Computed values

* lutetium metaphosphate (space group Cc, #9): r2SCAN (remark: signs depend on the cell's orientation) piezoelectric polarisation per unit strain, e31 0.00 C/m2, piezoelectric polarisation per unit strain, e32 0.06 C/m2, piezoelectric polarisation per unit strain, e33 -0.07 C/m2, piezoelectric polarisation per unit strain, e35 -0.07 C/m2
* Cu3S2Se2Ta (space group Cmm2, #35): r2SCAN (remark: signs depend on the cell's orientation) SHG coefficient d31 9.24 pm/V, SHG coefficient d32 -6.79 pm/V, SHG coefficient d33 -5.99 pm/V
* C2PtRb2 (space group P-3m1, #164): r²SCAN+SOC (remark: The undoped crystal's own electrons and holes change the coefficient by 10 μV/K or more up to 10¹⁹ per cm³ at 900 K, and the second set's often at heavier doping and lower temperature too. Those values hang on the gap, and on giving electrons and holes the same relaxation time. r2SCAN usually makes a gap too narrow. HSE06 gives these bands a gap of 1.49 eV) ratio of a-axis electrical conductivity to relaxation time at 600 K without doping 0.00067 ×10¹⁸ per Ω m s, ratio of a-axis electrical conductivity to relaxation time at 900 K without doping 0.019 ×10¹⁸ per Ω m s, c-axis electrical conductivity per relaxation time σ/τ of the undoped material at 600 K 0.0097 ×10¹⁸ per Ω m s, c-axis electrical conductivity per relaxation time σ/τ of the undoped material at 900 K 0.31 ×10¹⁸ per Ω m s
* FeIn2O8Te (space group Cmmm, #65): r²SCAN+U percent expansion of the a axis for 1% volume expansion 0.30, percent change in lattice parameter b per 1% change in volume 0.48, relative change in cell parameter c (%) for a relative volume change of 1% 0.22
* Al2GeO (space group I-42d, #122), holes: HSE06+SOC thermopower S with 1e+18 carriers/cm³ at room temperature 11 uV/K, thermopower S with 1e+19 carriers/cm³ at room temperature 13 uV/K, thermopower S with 1e+20 carriers/cm³ at room temperature 27 uV/K, thermopower S with 1e+21 carriers/cm³ at room temperature 27 uV/K
* chalcopyrite AgAlSe2 (space group I-42d): r2SCAN RMS displacement per Cartesian direction of Al atoms at 0 K 5.3 pm, RMS displacement per Cartesian direction of Al atoms at room temperature 10.9 pm, RMS displacement per Cartesian direction of Se atoms at 0 K 4.5 pm, RMS displacement per Cartesian direction of Se atoms at room temperature 12.0 pm, RMS displacement per Cartesian direction of Ag atoms at 0 K 5.6 pm, RMS displacement per Cartesian direction of Ag atoms at room temperature 17.9 pm
* Nb2VSe4 (space group C2/m): PBEsol current-weighted carrier mean free path ℓ (300 K) 1.7 nm, absolute spin polarisation of the current 0.0 %
* grossite calcium dialuminate: r2SCAN calcium phonon band centre 236 1/cm, aluminum phonon band centre 469 1/cm, oxygen phonon band centre 493 1/cm